DFT results

With r²SCAN+rVV10//rev-vdW-DF2, we obtain for Ru(EtCp)2 adsorbed on Ru(0001) (remark: the same calculation in rev-vdW-DF2 missed its lab check) a binding energy to the surface (negative if bound) of -1.83 eV and a formation energy w.r.t. Ru(s) + CH4(g) + H2(g) of 14.02 eV.

Calculations on atomic F adsorbed on hydroxylated bixbyite In2O3(111), with 3.4 bridging OH per nm² (coverage 0.56 per nm²) with r²SCAN+rVV10 (remark: not checked against measurements; the gap nearly closes, so it's sensitive to the cell and method) yield a ΔE_ads (negative means binding) of -2.36 eV and an adsorption energy with respect to 1/2 F2(g) of -1.50 eV.

With r²SCAN+rVV10, we obtain for benzotriazole adsorbed on amorphous SiO2 with 2.1 OSiMe3 and 2.1 OH per nm² (molecular adsorption, coverage 0.69 nm⁻²) (remark: not checked against measurements; distant slab atoms move, so it may depend on the cell's size; one small patch, and a learned potential made the glass; the surface is metastable, as it has a lower form) a ΔE_ads (negative means binding) of -0.89 eV.

With ωB97M-V//r²SCAN+rVV10, we obtain for an adsorbed F atom on Ge(100)-2×1 with each dimer capped by one OH and one H and all OH groups along one side of the row (coverage of 0.78 nm⁻²) (remark: not checked against measurements; a bond of the surface opens) a ΔE_ads (negative means binding) of -3.30 eV and an adsorption energy with respect to 1/2 F2(g) of -2.49 eV.

With r²SCAN+rVV10//rev-vdW-DF2, we obtain for CH4(ads) on θ-CuAl2(001) (Al-term., 4.1 CH3/nm² preadsorbed) (slab area 1.46 × 10⁻¹⁴ cm² per cell) (remark: the same calculation in rev-vdW-DF2 missed its lab check on clean surfaces; the surface itself rearranges) a binding energy to the surface (negative if bound) of -0.43 eV and a change in adsorption energy relative to the clean surface (positive = weaker binding) of -0.31 eV.

With RPBE-D3//r²SCAN+rVV10, we obtain for Zr(NMe2)4 adsorbed on β-Si3N4(0001) with 6.0 F and 6.0 NH per nm² (molecular adsorption, coverage 0.67 nm⁻²) (remark: not checked against measurements; at best metastable, as a reacted form is lower in r2SCAN+rVV10) a ΔE_ads (negative means binding) of -0.63 eV.

With r²SCAN+rVV10, we obtain for SiH4/SrO-terminated tetragonal SrTiO3(001) (clean) (molecular adsorption, coverage 0.83 nm⁻²) (remark: not checked against measurements; the real surface's reconstruction is left out) a ΔE_ads (negative means binding) of -1.32 eV.

Calculations on SiBr2(CH3)2 adsorbed on the Mo(110) surface with r²SCAN+rVV10//rev-vdW-DF2 (remark: the same calculation in rev-vdW-DF2 missed its lab check) yield a binding energy to the surface (negative if bound) of -1.06 eV and a formation energy ΔE_f with respect to gaseous CH4, SiH4, HBr and H2 of -2.48 eV.

With r²SCAN+rVV10, we obtain for SiMe4 adsorbed on Si(100)-(2×1), with one F on each dimer atom (molecular adsorption, coverage 0.85 nm⁻²) (remark: not checked against measurements) a ΔE_ads (negative means binding) of -0.30 eV.

With r²SCAN+rVV10, we obtain for B2H6 on TiN(111) with surface NH groups at full coverage in the next nitrogen lattice positions (molecular adsorption, coverage 1.08 nm⁻²) (remark: not checked against measurements; an idealized termination) a ΔE_ads (negative means binding) of -0.30 eV.

With RPBE-D3//r²SCAN+rVV10, we obtain for GeCl2 on the hydroxylated (0001) face of alpha-phase Al2O3 bearing 15.3 bridging OH nm⁻² (molecular adsorption, coverage 0.73 nm⁻²) (remark: not checked against measurements) a ΔE_ads (negative means binding) of -1.38 eV.

With r²SCAN+rVV10, we obtain for NH3 adsorbed on AlN(0001) with 3/4 ML F (three F per four top Al atoms) (molecular adsorption, coverage 1.00 nm⁻²) (remark: not checked against measurements; the slab has an unscreened polarization field; a bond of the surface opens) a ΔE_ads (negative means binding) of -2.81 eV.

Calculations on acetylacetone (enol) adsorbed on diamond(100)-(2×1), with one H on each dimer atom (molecular adsorption, coverage 0.99 nm⁻²) with HSE06-D3//r²SCAN+rVV10 (remark: not checked against measurements) yield a ΔE_ads (negative means binding) of -0.50 eV.

With ωB97M-V//r²SCAN+rVV10, we obtain for TaCl5 adsorbed on a free monolayer of MoS2 (coverage 0.72 per nm², intact) (remark: not checked against measurements) a ΔE_ads (negative means binding) of -0.59 eV.

Calculations on EtSH adsorbed on a free monolayer of WSe2 (coverage 0.66 per nm², intact) with r²SCAN+rVV10 (remark: not checked against measurements) yield a ΔE_ads (negative means binding) of -0.33 eV.

With RPBE-D3//r²SCAN+rVV10, we obtain for SiMe2(NMe2)2 adsorbed on hydroxylated wurtzite ZnO(10-10), with 3.0 terminal OH, 3.0 bridging OH and 3.0 H2O per nm² (molecular adsorption, coverage 0.75 nm⁻²) (remark: not checked against measurements) a ΔE_ads (negative means binding) of -0.75 eV.